* rhombohedral BaCa6O(PO4)4 in R-3m: DFT-r2SCAN bulk modulus 99 GPa
* ErPtGe in Pnma: DFT-r2SCAN reflectance (450 nm) 39 %, reflectance (550 nm) 44 %, reflectance (633 nm) 43 %, reflectance (650 nm) 43 %
* tetragonal Y3Fe2 in P4/mbm: DFT-r2SCAN plasma frequency 1.98 eV, rms Fermi velocity 1.83 ×10⁵ m/s, resistivity times mean free path 27.1 ×10⁻¹⁶ Ω m², lowest plasma frequency 1.92 eV, highest plasma frequency 2.00 eV, resistivity times mean free path along best axis 26.6 ×10⁻¹⁶ Ω m²
* tetragonal BaRhPtIn2 in P4/nmm: DFT-r2SCAN mean Bader basin volume (Ba) 25.9 Å³, mean Bader basin volume (Rh) 23.2 Å³, mean Bader basin volume (Pt) 29.7 Å³, mean Bader basin volume (In) 20.6 Å³